Simulation summary

bare NiSi(010), in the setting Pnma, whose b is the shortest axis, surface Ni atom (bonded to H and 5 Si, and to Si of the adsorbate; 0.2 Å above the adsorbate-free surface's top heavy atom) beside intact adsorbed SiH3(NEt2), coverage 0.89 per nm² by RPBE ΔSCF on r2SCAN+rVV10 geometries (remark: its lab check passed, but had no case like this; the thin slab distorts; the surface is metastable, as it has a lower form) -> core-level Ni 2p3/2 binding-energy shift (relative to the substrate's own line) -0.42 eV